Computed values

## gas-phase reaction VCl<sub>4</sub> + N<sub>2</sub>H<sub>4</sub> → V(NH<sub>2</sub>NH)Cl<sub>3</sub> + HCl
PBE0-D3(BJ)//ωB97X-D3(BJ) results
remark: the same calculation in ωB97M-V missed its lab check on activation energies; the saddle lies below the separated products
activation enthalpy at 298 K (from separated reactants, doublet path): -34.0 kJ/mol

## vapor-phase conversion of TaH<sub>3</sub>Br<sub>2</sub> and SiH<sub>4</sub> into TaH<sub>4</sub>Br and SiH<sub>3</sub>Br by exchange of ligands
r2SCAN-D4//ωB97X-D3(BJ) results
remark: not checked against measurements; the saddle lies below the separated products
activation enthalpy at 298 K (from separated reactants, singlet path): 63.1 kJ/mol